{"compound": "Ru3Al2Si", "space_group": "Cmmm, orthorhombic", "system": "(131) face", "method": "r²SCAN", "work function [eV]": 4.74}
{"compound": "Hf2FeIr5B2", "space_group": "P4/mbm, tetragonal", "system": "(201) face", "method": "r²SCAN", "work function [eV]": 4.47}
{"compound": "C15 ScNi2", "system": "(311) face, no spin", "method": "r²SCAN", "work function [eV]": 3.91}
{"compound": "BaAu", "space_group": "Cmcm, orthorhombic", "system": "(101) face", "method": "r²SCAN", "work function [eV]": 2.33}
{"compound": "Er2RhSi2B", "space_group": "Fddd", "system": "(011) surface", "method": "r2SCAN+rVV10", "work function [eV]": 4.12}
{"compound": "Nb7C6", "space_group": "R-3, rhombohedral", "system": "(12-32) face", "method": "PBEsol", "work function [eV]": 3.78}
{"compound": "Ti3Ge", "space_group": "I-4", "system": "(110) surface", "method": "r²SCAN", "work function [eV]": 3.74}
{"compound": "Hf3NiPt2", "space_group": "Cmcm", "system": "(111) surface, no spin", "method": "r²SCAN", "work function [eV]": 4.11}
{"compound": "Nb2N3", "space_group": "Immm, orthorhombic", "system": "(011) face", "method": "r²SCAN", "work function [eV]": 4.45}
{"compound": "Sc5ZrC4", "space_group": "C2/m", "system": "(001) surface", "method": "r²SCAN", "work function [eV]": 2.88}
{"compound": "HgAl4", "space_group": "Pmmn, orthorhombic", "system": "(001) face", "method": "r²SCAN", "work function [eV]": 4.19}
{"compound": "Er2RhSi3", "space_group": "P63/mmc", "system": "(11-22) surface", "method": "r2SCAN+rVV10", "work function [eV]": 3.84}